Calculated properties

According to r²SCAN, a Zn atom (bonded to 4 O; to 5 O without the defect; 2.21 Å from the defect) at an O vacancy (charge 0; the missing O was bonded to 2 Ga and 1 Zn; nearest metals Ga at 0.9 Å, Ga at 2.0 Å, Zn at 2.2 Å, Zn at 2.9 Å and Ga at 3.2 Å) in amorphous In-Ga-Zn oxide (In:Ga:Zn = 2:3:1) (remark: such values missed their lab check; a learned potential made the glass; includes a lasting rearrangement of the glass) has a ⁶⁷Zn NMR quadrupolar coupling parameter C_Q of 11.2 MHz and an electric-field-gradient (EFG) asymmetry η of 0.27.

According to HSE06 on r2SCAN geometries, a hydroxyl's O at interstitial H (charge +1) in a-In-Ga-O (cation ratio In:Ga = 3:1) (remark: such values missed their lab check; a learned potential made the glass; some sites aren't minima in HSE06; some sites include a lasting rearrangement of the glass) has a mean absolute nuclear quadrupole coupling constant C_Q of oxygen-17 across the 3 sites bonded to 1 indium and 1 gallium neighbours of 5.98 MHz.

According to ωB97M-V/SMD//B3LYP-D4, the second intermediate in the aqueous cleavage of the Si-Si bond of SiH2(OH)-SiH3 (a cluster model of silicon) by water (helped by NH3) (3 further explicit waters, etchant at 1 mol/L, associative path; at this point: with the bond broken and a new group on the center) has an IAO-derived charge of the silicon center of 1.35 e and a leaving-silicon IAO charge of -0.25 e.

At the HSE06 on r2SCAN+rVV10 geometries level, single-layer SnS$_2$ stacked on polar single-layer Al$_2$Se$_3$ with the α-In$_2$Se$_3$ structure (1×1-on-1×1 interface, polar layer strained to the common lattice, its dipole oriented away from the SnS$_2$ adjoining its hexacoordinate side) (remark: not checked against measurements) shows a VB offset (positive when the SnS$_2$ edge lies above the polar layer's) of -0.495 eV, a vacuum-aligned VBM of SnS$_2$ (vacuum taken below the polar layer) of -5.349 eV, an E$_{CBM}$(SnS$_2$) − E$_{CBM}$(polar layer) of -0.268 eV and a lowest conduction-band energy of SnS$_2$ referred to the vacuum on the polar-layer side of the heterostructure of -2.895 eV.